Simulation summary

Formula & System & Method & Remark & Energy relative to the polar orthorhombic Pca2_1 film [meV per formula unit] \\
\hline
monoclinic (P21/c) Hf0.5Zr0.5O2 with Ti on 6.25% of the cation sites & clamped to the polar phase's (001) plane at -1% biaxial strain, in its own lowest orientation, one quasi-random Hf15Zr15Ti2O64 cell & LDA & not checked against measurements & -40.4 \\
Hf$_{0.5}$Zr$_{0.5}$O$_2$ + 6.25 at.% Sc (cation basis), orthorhombic Pbca, antipolar, with 1.56% of O sites empty to balance the dopant charge & -3% biaxial strain relative to the polar phase's (001) plane, lowest-energy orientation for this phase, one Hf$_{15}$Zr$_{15}$Sc$_2$O$_{63}$ SQS cell & PBEsol & not checked against measurements & -81.8 \\